{"formula": "*CHCHCHC(CH)CHC → *CCHCHC(CH)CHC + *H over Ru(0001)", "xc": "r2SCAN+rVV10//rev-vdW-DF2", "remark": "not checked against measurements", "reaction energy (each species adsorbed separately) [eV]": -0.38}
{"formula": "the reaction cyclo[CH2CH2CH2CH2CH2CH]* → cyclo[CH2CH2CH2CH2CHCH]* + H* on Mo(110)", "xc": "r2SCAN+rVV10//rev-vdW-DF2", "remark": "not checked against measurements", "reaction energy (each species adsorbed separately) [eV]": -0.88}